Simulation summary

r²SCAN+rVV10 predicts that InGaAs₂(100) [P4̄m2] [zincblende (110)]/InAs(110) [F4̄3m] has a W_sep of 1.46 J m-2, a d_min (film–substrate) of 2.47 angstrom and an interface dipole barrier of 0.186 eV.
r²SCAN+rVV10 with HSE06 band edges gives Fm-3m NaF(100) on R-3m NaRhO2(10-14) a VBM of the film relative to the substrate of -4.56 eV and a CBM of the film relative to the substrate of 1.03 eV.